Computed values

Task: estimate the r2SCAN result for an O atom (bonded to 1 In, 1 Ga and 2 Zn; 2.67 Å from the defect) at an O vacancy holding one H (charge +1; as H on metal; the missing O was bonded to 3 In and 1 Zn; nearest metals In at 1.8 Å, In at 2.5 Å, In at 2.8 Å, In at 2.9 Å and Zn at 3.0 Å) in low-density amorphous InGaZnO₄ (5.53 g/cm³) (remark: such values missed their lab check; a learned potential made the glass).
Answer: ¹⁷O quadrupolar coupling constant C_Q 3.52 MHz and asymmetry parameter of the nuclear quadrupole interaction 0.57